crystal; symmetry; functional; result
Hf5In2; C2/m; r2SCAN; "interband contribution to ε2 at 0.5 eV 80; interband contribution to ε2 at 0.75 eV 39; interband contribution to ε2 at 1 eV 32; interband contribution to ε2 at 1.25 eV 28; interband contribution to ε2 at 1.5 eV 27; interband contribution to ε2 at 2 eV 20"
C₂₀H₁₀Cl₂N₂O₂; P-1; r²SCAN+rVV10; splitting of the top two valence bands 0.82 eV
CrAl₁₀; Fd-3m; r2SCAN; "mean Bader charge on chromium atoms -1.83 e; mean Bader charge on aluminum atoms 0.18 e"
KNiNpSe₃; P2₁/m; r²SCAN+rVV10; "partial DOS of Ni 3d states at EF per eV and Ni atom 0.45; partial DOS of Np 6d states at EF per eV and Np atom 0.062; partial DOS of Np 5f states at EF per eV and Np atom 0.69; partial DOS of Se 4p states at EF per eV and Se atom 0.11"